First-principles data

triclinic AgFeO7V2 in P-1, #2, (100) surface by r²SCAN → surface formation energy 0.46 J m⁻²
SrB2S4 in P21/c, (111) surface by r²SCAN → surface formation energy 0.35 J m⁻²
trigonal F6MgNi2 in P-31m, #162, (2-1-12) surface by r2SCAN+U → surface formation energy 0.79 J m⁻²
HgZnSeS in R3m, (10-14) surface by r2SCAN+rVV10 → surface formation energy 0.51 J m⁻²
orthorhombic In2O2Y5 in Imma, #74, (001) surface by r²SCAN → surface formation energy 0.98 J m⁻²
orthorhombic Hf2Ni2Si3 in Cmcm, #63, (010) surface, without spin polarization by r²SCAN → surface formation energy 1.37 J m⁻²
hexagonal N2OTiZn2 in P6_3mc, #186, (11-20) surface by r²SCAN → surface formation energy 1.54 J m⁻²
orthorhombic KPPbS4 in Pnma, #62, (010) surface by r2SCAN+rVV10 → surface formation energy 0.30 J m⁻²
monoclinic AsNaTe2 in C2, #5, (001) surface by r2SCAN+rVV10 → surface formation energy 0.28 J m⁻²
hexagonal GeSb4Te7 in P-3m1, #164, (0001) surface by r2SCAN+D4 → surface formation energy 0.13 J m⁻²
Cr3GaC2 in P63/mmc, (10-11) surface by r²SCAN → surface formation energy 1.77 J m⁻²
orthorhombic AlGeSc in Cmcm, #63, (130) surface by r²SCAN → surface formation energy 0.95 J m⁻²
monoclinic MgP4 in P2_1/c, #14, (111) surface by r²SCAN (remark: may be polar) → surface formation energy 0.82 J m⁻²
zinc blende GeSn, (311) surface by r²SCAN → surface formation energy 0.99 J m⁻²
AgSbTe2 in R-3m, (11-23) surface by r2SCAN+rVV10 (remark: perhaps lowered by a distortion) → surface formation energy 0.46 J m⁻²
CsCl-type AlGd, (111) surface by r²SCAN → surface formation energy 1.26 J m⁻²
cubic O7Ru2Tl2 in Fd-3m, #227, (111) surface by r²SCAN → surface formation energy 1.01 J m⁻²
Ti3RhC2 in P63/mmc, (20-21) surface by r²SCAN → surface formation energy 2.26 J m⁻²
tetragonal Hg4STe3 in P-4m2, #115, (100) surface by r2SCAN+rVV10 → surface formation energy 0.26 J m⁻²
monoclinic As2HgO8Ti in C2/m, #12, (11-2) surface by r²SCAN → surface formation energy 0.57 J m⁻²
monoclinic CdCuGaS3 in Cc, #9, (11-1) surface by r2SCAN+rVV10 → surface formation energy 0.74 J m⁻²
Sc5Pt2Sb in I4/mcm, (105) surface by r²SCAN → surface formation energy 1.22 J m⁻²
cubic GeMg2O4 in Fd-3m, #227, (310) surface by r²SCAN → surface formation energy 2.00 J m⁻²
X1-Lu2O5Si, (10-2) surface by r²SCAN → surface formation energy 0.87 J m⁻²
tetragonal Al8Cu4Th in I4/mmm, #139, (100) surface by r²SCAN → surface formation energy 1.09 J m⁻²
tetragonal In8Li2Mg in P4/mmm, #123, (101) surface by r²SCAN → surface formation energy 0.53 J m⁻²
monoclinic Ga2LaMg3 in C2/m, #12, (311) surface by r²SCAN → surface formation energy 0.91 J m⁻²
rhombohedral In3Te in R-3m, #166, (10-11) surface by r2SCAN+rVV10 → surface formation energy 0.54 J m⁻²
rhombohedral Fe4Ti5V in R-3m, #166, (01-12) surface by r²SCAN → surface formation energy 2.52 J m⁻²
chalcopyrite AlLiTe2, (211) surface by r2SCAN+rVV10 → surface formation energy 0.58 J m⁻²
monoclinic Ga4In2O9 in C2/m, #12, (100) surface by r²SCAN → surface formation energy 0.57 J m⁻²
wurtzite-kesterite Cu2S4SiZn, (011) surface by r²SCAN → surface formation energy 0.40 J m⁻²